Calculated properties

r²SCAN run on N5Ti6 (No. 12) finished: modulus of rigidity = 161 GPa, Young modulus = 397 GPa, Poisson ratio (ν) = 0.23, ρ = 5.23 g/cm^3, modulus of hydrostatic compression = 247 GPa, AU = 0.04
r²SCAN+U+rVV10 shifted to the HSE06 gap run on Cl6MnPbRb2 (No. 225) finished: direct-transition absorption onset at α = 10 × 10⁴ cm⁻¹ = 4.70 eV, direct optical absorption coefficient α at λ = 589 nm = 0.00 per μm, ideal solar cell efficiency η (thickness L = 0.5 μm, direct absorption) = 0.0 %
r²SCAN run on Ta3V2W3 (No. 71) finished: DOS(EF) (with SOC) = 0.79 per eV per atom, E_coh with spin-orbit coupling = 6.88 eV atom⁻¹
r²SCAN run on Ag4Ba3Ca4 (No. 71) finished: D(EF) = 0.82 per eV per atom
r²SCAN run on Na2Sn2Ge2O7 (P-3) finished: stiffness coefficient c11 = 116 GPa, stiffness coefficient c12 = 42.7 GPa, stiffness coefficient c13 = 17.6 GPa, stiffness coefficient c33 = 89.0 GPa, stiffness coefficient c44 = 19.2 GPa, stiffness coefficient c14 = -2.5 GPa
r²SCAN+U+rVV10 run on KAgMoCl6 (P-31c) finished: 3p orbital population per K atom (occupied states) = 6.0, VBM-referenced center of mass of the occupied K 3p partial DOS = -12.24 eV, 4d orbital population per Ag atom (occupied states) = 9.9, VBM-referenced center of mass of the occupied Ag 4d partial DOS = -1.66 eV, 4d orbital population per Mo atom (occupied states) = 4.4, 3p orbital population per Cl atom (occupied states) = 5.5
r²SCAN run on Ga2Pd8Te (No. 71) finished: mean Pd Bader volume = 16.4 Å³, mean Ga Bader volume = 11.7 Å³, mean Te Bader volume = 18.4 Å³
r²SCAN run on As3GeLa2Pt4 (No. 115) finished: CIELAB lightness = 74, a* coordinate in CIELAB color space = -1, b* = 2, C* = 2
r²SCAN run on Ag5AlAu6 (No. 65) finished: shortest Au–Al distance = 2.80 Å, shortest Ag–Au distance = 2.82 Å
r²SCAN run on Ni3Zn2As (R-3m) finished: real part of the dielectric constant at a wavelength of 633 nm = -5.8, imaginary dielectric function ε2(633 nm) = 17
r²SCAN run on MgO6Rh2Sn (No. 146) finished: stiffness coefficient c15 = -2.6 GPa
r²SCAN+rVV10 run on Au3VTe4 (P-43m) finished: mean Au Bader volume = 27.0 Å³, mean V Bader volume = 12.1 Å³, mean Te Bader volume = 35.6 Å³
r²SCAN run on F8Hg2Si (No. 12) finished: me* along b = 0.64 m₀, conduction-band effective mass normal to that direction = 0.48 m₀
r²SCAN run on Co2Fe2Ga2IrNi (No. 115) finished: stiffness coefficient c11 = 350 GPa, stiffness coefficient c12 = 73.6 GPa, stiffness coefficient c13 = 166 GPa, stiffness coefficient c33 = 263 GPa, stiffness coefficient c44 = 138 GPa, stiffness coefficient c66 = 40.5 GPa
r²SCAN+U shifted to the HSE06 gap run on Ac3Al2CrO9 (P-3m1) finished: n∞ = 2.01, high-frequency dielectric constant = 4.05, index of refraction at 589 nm = 2.04, zero-frequency electronic birefringence Δn(0) = 0.001, Δn(589 nm) = 0.001, V-number = 55
r²SCAN run on Ba7Ca5 (No. 65) finished: modulus of rigidity = 4.7 GPa, Young modulus = 12.3 GPa, Poisson ratio (ν) = 0.30, ρ = 2.89 g/cm^3, modulus of hydrostatic compression = 10.5 GPa, AU = 12
r²SCAN+rVV10 run on ordered BaBr1.5Cl0.5 (No. 115) finished: electric field gradient Vzz at Ba = -0.75 ×10²¹ V/m², (Vxx − Vyy)/Vzz at the Ba site = 0.98, Ba quadrupolar coupling constant CQ (absolute value) = 4.29 MHz, highest Ba NQR frequency = 2.46 MHz, electric field gradient Vzz at Cl = -0.31 ×10²¹ V/m², (Vxx − Vyy)/Vzz at the Cl site = 0.00
r²SCAN run on CP3Zr5 (No. 193) finished: optical reflectivity R at 450 nm = 47 %, optical reflectivity R at 550 nm = 54 %, optical reflectivity R at 633 nm = 56 %, optical reflectivity R at 650 nm = 56 %
r²SCAN run on Ca3O6Se (No. 148) finished: mean Bader charge on calcium atoms = 1.59 e, mean Bader charge on selenium atoms = 2.89 e, mean Bader charge on oxygen atoms = -1.28 e
r²SCAN run on RuSnZr (No. 129) finished: formation energy = -0.56 eV atom⁻¹
r²SCAN + SOC run on BaO7Si2Zr (No. 5) finished: spin splitting of the valence band = 17 meV, conduction-band spin splitting = 0.00 meV, spin-splitting strength α in the conduction band = 0.08 eV Å
r²SCAN run on InPdZn2 (No. 63) finished: mean Bader charge on palladium atoms = -0.78 e, mean Bader charge on zinc atoms = 0.18 e, mean Bader charge on indium atoms = 0.42 e
r²SCAN run on V4S9Br4 (P4/nmm) (remark: With all its spins parallel, the crystal lies 44 meV per spin above this order in r2SCAN+rVV10, which is far more than in the model. So its spins don't follow the model, and none of these values can be relied on) finished: paramagnetic Curie temperature θp = 139 K
r²SCAN run on La4N2Pd (No. 63) finished: mean Bader charge on lanthanum atoms = 1.35 e, mean Bader charge on palladium atoms = -1.75 e, mean Bader charge on nitrogen atoms = -1.81 e